Simulation summary

- defect chalcopyrite cadmium gallium telluride: r²SCAN+rVV10 principal component of the electric field gradient at the cadmium site 1.12 ×10²¹ V/m², Cd-site field-gradient asymmetry parameter 0.00, principal component of the electric field gradient at the tellurium site -27.4 ×10²¹ V/m², Te-site field-gradient asymmetry parameter 0.69
- Ba2Cu2CrF12 (space group P-1): r²SCAN+U single-crystal elastic constant C44 36.1 GPa, single-crystal elastic constant C55 37.4 GPa, single-crystal elastic constant C66 28.8 GPa, single-crystal elastic constant C14 -5.7 GPa, single-crystal elastic constant C15 3.7 GPa, single-crystal elastic constant C16 7.9 GPa
- Ca2AlRuO6 (space group C2/m): r2SCAN VB1–VB2 splitting in the spin channel of the VBM 0.00 eV
- Zr4Ge2CN (space group P-3m1): r2SCAN principal component of the electric field gradient at the germanium site -20.0 ×10²¹ V/m², Ge-site field-gradient asymmetry parameter 0.00, magnitude of C_Q(Ge) 95.0 MHz, frequency of the uppermost Ge NQR line 15.8 MHz, principal component of the electric field gradient at the carbon site 0.16 ×10²¹ V/m², C-site field-gradient asymmetry parameter 0.00
- La12Ni6Au (space group Im-3): r2SCAN N(E_F) with SOC 0.82 per eV per atom
- TiNbMoRh (space group P4mm): r2SCAN volume 15.8 Å³/atom
- CoGa2GeO6 (space group C2/c): r²SCAN+U average QTAIM atomic volume of Co 9.0 Å^3, average QTAIM atomic volume of Ga 8.5 Å^3, average QTAIM atomic volume of Ge 6.1 Å^3, average QTAIM atomic volume of O 12.2 Å^3
- Ba3Au2Bi4 (space group C2/m): r²SCAN+rVV10 average QTAIM atomic volume of Ba 29.5 Å^3, average QTAIM atomic volume of Au 32.3 Å^3, average QTAIM atomic volume of Bi 39.8 Å^3
- Sc6Ge2SbTe3 (space group C2/m): r2SCAN optical reflectivity R at 450 nm 39 %, optical reflectivity R at 550 nm 39 %, optical reflectivity R at 633 nm 43 %, optical reflectivity R at 650 nm 45 %
- Zr2V3Si4 (space group P21/c): r2SCAN heat of formation -0.83 eV/atom
- cesium chromium triiodide (space group Pbcn): r²SCAN+U+rVV10 per-atom electron population of the occupied Cs(5p) states 6.0, Cs 5p-band center vs. VBM (occupied states) -8.49 eV, per-atom electron population of the occupied Cr(3d) states 4.7, Cr 3d-band center vs. VBM (occupied states) -2.03 eV, per-atom electron population of the occupied I(5p) states 5.5, I 5p-band center vs. VBM (occupied states) -2.51 eV
- Tl2U3TaO12 (space group P-1): r²SCAN+U shifted to the HSE06 gap RI (long-wavelength limit) 2.04, optical permittivity ε_opt 4.17, n at 589 nm 2.11, long-wavelength birefringence 0.011, optical anisotropy Δn (589 nm) 0.008, ν_d 22